Task: estimate the optB88-vdW//r2SCAN+rVV10 result for an inhibitor layer of pyridine (bound by pyridine → pyridine*) on amorphous HfO2 with 6.7 OH/nm² (lateral cell area: 1.19 nm²) (remark: r2SCAN+rVV10 missed its lab check on layers' densities and losses; one more molecule would fit; one patch of a glass that a learned potential made; this layer may not form).
Answer: reaction energy per molecule for raising the grafting density from 0.8 to 1.7 nm⁻² -0.91 eV and reaction energy per molecule for raising the grafting density from 1.7 to 2.5 nm⁻² -0.71 eV

Q: What does HSE06 on r2SCAN geometries give for a Ga atom (bonded to 5 O; 2.91 Å from the defect) at interstitial H (charge -1; as a hydroxyl; nearest metals In at 2.7 Å, In at 2.7 Å, Ga at 2.9 Å, In at 3.0 Å and In at 3.0 Å) in indium gallium oxide (amorphous, 1 In per 1 Ga) (remark: such values missed their lab check; a learned potential made the glass; metals trap two of the electrons, and in HSE06 such forms are almost never as stable as charge +1)?
A: The ⁷¹Ga quadrupolar coupling constant C_Q is 20.8 MHz.